Within PBEsol+DMFT, NbZrHfN₂ in R3m, #160 is found to have a largest lasting magnetic moment of any d shell in the paramagnetic regime of 0.069 Bohr magnetons, a max. instantaneous d moment of 1.681 Bohr magnetons and an effective mass enhancement of 1.048.

Within PBEsol+DMFT, ZnCrTa₂ in P4/mmm, #123 is found to have a largest lasting magnetic moment of any d shell in the paramagnetic regime of 0.079 Bohr magnetons, a max. instantaneous d moment of 1.741 Bohr magnetons and an effective mass enhancement of 1.061.

Within PBEsol+DMFT, HfZrV2Se8 in P2/m (at 2 GPa) is found to have a largest lasting magnetic moment of any d shell in the paramagnetic regime of 0.924 Bohr magnetons, a max. instantaneous d moment of 1.998 Bohr magnetons and an effective mass enhancement of 1.831.

PdPtSb₄ in P4/mmm, #123 was studied in PBEsol+DMFT, where its largest lasting magnetic moment of any d shell in the paramagnetic regime equals 0.008 Bohr magnetons, its max. instantaneous d moment equals 0.726 Bohr magnetons and its effective mass enhancement equals 1.005.